Al2AsSb (R3m), (11-20) surface, 4.2 Å film
functional: PBE0@PBE
CBM depth below vacuum: 3.10 eV

CoAl3 (P4/mmm), Zn substituting for Co, 1 in 8
functional: r2SCAN
lattice parameter along the a axis: 2.737 Å
unit-cell parameter c: 7.445 Å
mean dopant-site bond length (CN = 12): 2.611 Å
ΔV_atom/V_atom: 1.130 %

Ru5Rh2 (C2/m), Au substituting for Rh, 1 in 10
functional: PBEsol
DOS near E_F (about ±0.4 eV): 1.041 states/eV per atom

OsRuAs4 (P2/m)
functional: PBEsol
theoretical band-gap energy: 0.39 eV